DFT results

Task: estimate the r²SCAN result for Al2AgCr (P4/mmm, #123).
Answer: volume per atom 15.1 Å3/atom

Q: What does r2SCAN+U give for TiNaCl2F2 (C2/c, #15)?
A: The magnetization M is 0.00 μ_B/atom.

Task: estimate the HSE06 result for UPaLi2N4 (I-4m2, #119).
Answer: calculated direct gap Eg^dir 2.55 eV

Q: What does r²SCAN give for Ba8ZnIn2 (C2/m)?
A: The magnetization M is 0.00 μ_B/atom.

Task: estimate the r2SCAN+rVV10 shifted to the HSE06 gap result for K2LiUTe4 (P2/m).
Answer: nb(589 nm) 2.57, index of refraction at 589 nm for light polarized 45° from the c-axis 2.46 and refractive index at 589 nm for light polarized at 28° to a 2.97

Q: What does r²SCAN give for Pd3MgSc2 (P-3m1, #164)?
A: The σ_abs/V for a small spherical nanoparticle in water at λ = 400–700 nm is 33 μm²/μm³ and the σ_abs/V for a small spherical nanoparticle in water at λ = 700–1350 nm is 3.8 μm²/μm³.

Q: What does r²SCAN give for ordered ScTe0.5Se0.5 (R-3m, #166)?
A: The width of the energy range where the principal components of Re ε differ in sign is 0.67 eV and the absorptive part ε2 of the interband dielectric function averaged from 800 to 2500 nm is 17.

Q: What does r²SCAN give for ordered Ba2Sn0.5Ge0.5 (C2/c, #15)?
A: The electric field gradient (EFG) Vzz at tin nuclei is 14.6 ×10²¹ V/m², the asymmetry parameter of the electric field gradient at Sn is 0.30, the electric field gradient (EFG) Vzz at germanium nuclei is 13.6 ×10²¹ V/m², the asymmetry parameter of the electric field gradient at Ge is 0.11, the magnitude of the Ge quadrupole coupling constant is 64.7 MHz and the highest-frequency Ge NQR line is 10.8 MHz.